Simulation summary

Task: estimate the MACE-MPA-0 (machine-learned potential) result for HfVO₄ (I4̄m2).
Answer: lowest optical phonon at the zone centre (negative if imaginary) -172.9 cm⁻¹